DFT results

compound & case & theory & remark & base-10 logarithm of the equilibrium fractional coverage of the intact adsorbate at 250 °C, without reactions \\
\hline
amorphous SiO2 with 4.1 OH per nm² & (ethylcyclopentadienyl)(pyrrolyl)ruthenium adsorbed on a full inhibitor layer of bis(dimethylamino)dimethylsilane (bound by SiMe2(NMe2)2 + H* → SiC4H12N* + C2H7N; 2.1 per nm²), 1.45 nm² cell, gas at 10 Pa & transition-state theory on ωB97M-V//r²SCAN+rVV10 & not checked against measurements; one patch of a glass that a learned potential made; the slab has a lower form; with estimated vibrations & -7.0 \\